Computed values

Zn2CdO3 (P2_1) was studied in r2SCAN meta-GGA, where its lattice parameter a equals 3.326 angstrom, its unit-cell parameter b equals 5.339 angstrom and its unit-cell parameter c equals 9.027 angstrom.